First-principles data

reaction Ru(PhEt)(chd)* → Ru(cyclo[C(CHCH3)CHCHCHCHCH])(chd)* + H* on Ru(0001) precovered with 5.0 H per nm², 1.59 nm² cell, PhEt: ethylbenzene, chd: 1,3-cyclohexadiene
functional: RPBE//rev-vdW-DF2
remark: the search may have missed a lower arrangement of the layer
energy of the transition state less that on the clean surface, both relative to the gas: 0.14 eV

reaction Rh(acac)3* → Rh(acac)2* + acac* on Rh(111) precovered with 3.8 NH per nm², 1.57 nm² cell, acac: acetylacetonate
functional: rev-vdW-DF2
remark: this method missed its lab check on clean surfaces' barriers; only an estimate, as no saddle converged; the clean surface's value is doubtful
energy of the transition state less that on the clean surface, both relative to the gas: 1.44 eV

surface reaction MoI2_ads → MoI_ads + I_ads on Mo(110) with 10.7 × 10¹⁴ cm⁻² of preadsorbed N, 1.12 nm² cell
functional: RPBE//rev-vdW-DF2
remark: the layer has a lower arrangement that the search missed; the barrier may be too high, as the path starts above the reactants' lowest state; the layer rearranges into a higher form than its reference, and a lower one may exist
energy of the transition state less that on the clean surface, both relative to the gas: 2.23 eV